First-principles data

1. amorphous Si$_3$N$_4$ with 4.3×10¹⁴ cm⁻² NH$_2$ and 4.3×10¹⁴ cm⁻² NH, tetrakis(dimethylamido)hafnium adsorbed on a full inhibitor layer of methanesulfonic acid (bound by MeSO3H + NH2* → CH3SO3* + NH3; 3.4 per nm²), less one molecule per cell,, 1.16 nm² supercell, gas pressure 10 Pa: transition-state theory on optB88-vdW//r²SCAN+rVV10 (remark: not checked against measurements; one patch of a glass that a learned potential made; the slab has a lower form; with estimated vibrations) log10 of the equilibrium fractional coverage by the intact molecule, ignoring reactions (250 °C) -9.8
2. clean Ru(0001), (cyclopentadienyl)tris(dimethylamido)hafnium adsorbed on a full inhibitor layer of pivalic acid (bound by tBuCOOH → C5H9O2* + ½ H2; 3.8 per nm²), less one molecule per cell,, 1.57 nm² supercell, gas pressure 10 Pa: transition-state theory on rev-vdW-DF2//r²SCAN+rVV10 (remark: not checked against measurements; with estimated vibrations) log10 of the equilibrium fractional coverage by the intact molecule, ignoring reactions (250 °C) -10.2
3. clean W(110), pentakis(dimethylamido)tantalum adsorbed on a full inhibitor layer of acetic acid (bound by AcOH → C2H3O2* + ½ H2; 7.4 per nm²), 1.48 nm² supercell, gas pressure 10 Pa: transition-state theory on r²SCAN+rVV10 (remark: not checked against measurements; with estimated vibrations) log10 of the equilibrium fractional coverage by the intact molecule, ignoring reactions (250 °C) -10.5
4. a-SiO$_2$ with a surface OH coverage of 4.1 per nm², (cyclopentadienyl)tris(dimethylamido)hafnium adsorbed on a full inhibitor layer of butyl(dimethylamino)dimethylsilane (bound by SiMe2(nBu)(NMe2) + H* → SiC6H15* + C2H7N; 2.1 per nm²), 1.45 nm² supercell, gas pressure 10 Pa: transition-state theory on r²SCAN+rVV10 (remark: not checked against measurements; one patch of a glass that a learned potential made; the slab has a lower form; with estimated vibrations) log10 of the equilibrium fractional coverage by the intact molecule, ignoring reactions (250 °C) -8.8
5. a-Al$_2$O$_3$ with a surface OH coverage of 7.2 per nm², tetrakis(dimethylamido)molybdenum adsorbed, 1.11 nm² supercell, gas pressure 10 Pa: transition-state theory on optB88-vdW//r²SCAN+rVV10 (remark: not checked against measurements; a lower, reacted state exists; a structure isn't fully relaxed; one patch of a glass that a learned potential made; the slab has a lower form) log10 of the equilibrium fractional coverage by the intact molecule, ignoring reactions (250 °C) -4.5